At the r²SCAN level, intermetallic Ca3Au7Sn3 [P63/m, hexagonal] shows a DOS(E_F) of 0.42 per eV per atom.